Simulation summary

## TiGeSe4 (No. 36)
r2SCAN+rVV10 results
B/G: 1.43
compressional wave velocity: 3.47 km/s
transverse speed of sound: 2.09 km/s
average speed of sound: 2.31 km/s
θ_Debye: 242 K
lower limit of lattice thermal conductivity: 0.53 W m⁻¹ K⁻¹

## ordered Sr0.5Ca0.5Ag (No. 123)
r²SCAN results
PDOS(EF) of strontium 4d orbitals per eV per atom of Sr: 1.09
PDOS(EF) of calcium 3d orbitals per eV per atom of Ca: 0.76
PDOS(EF) of silver 4d orbitals per eV per atom of Ag: 0.033